A sulfur interstitial (S$_\text{i}$) in TiSi$_{2}$ (Fddd) (a < b < c axis setting) was studied in RPBE (remark: not checked against measurements; a host atom left its site as it relaxed), where its formation energy relative to that of S's most stable site (extreme Ti-rich limit, where a native defect costs no energy) equals 3.64 eV, its formation energy relative to that of S's most stable site (extreme Si-rich limit, where a native defect costs no energy) equals 1.96 eV and its formation energy relative to that of S's most stable site (chemical potentials midway between their two extremes) equals 2.80 eV.
Within DFT (PBEsol), sulfur at a substitutional site (SMo) in Mo (Im$\bar{3}$m) (remark: not checked against measurements) is found to have a formation energy relative to that of S's most stable site of 0.00 eV.
Within DFT (PBEsol), a sulfur dopant on a silicon site (SSi) in NiSi (Pnma) (remark: not checked against measurements) is found to have a formation energy relative to that of S's most stable site (extreme Ni-rich limit, where a native defect costs no energy) of 0.00 eV, a formation energy relative to that of S's most stable site (extreme Si-rich limit, where a native defect costs no energy) of 0.50 eV and a formation energy relative to that of S's most stable site (chemical potentials midway between their two extremes) of 0.00 eV.